At the r²SCAN level, C54 TiSi2 with Al substituted on Si sites at the (131) twin boundary (substituting on the most compressed Si site, one solute atom per 0.73 nm², with a the shortest axis and c the longest) (remark: not checked against measurements) shows an energy of the segregated solute minus that of the solute on a substitutional site in bulk TiSi2 of -0.04 eV.